Calculated properties

According to SOGGA, a (100)-oriented AlIn2N2As surface (#44) (thickness t = 5.5 Å) (remark: doubtful: it includes the strain energy of another functional's geometry) has a specific surface energy of 1.09 J/m2.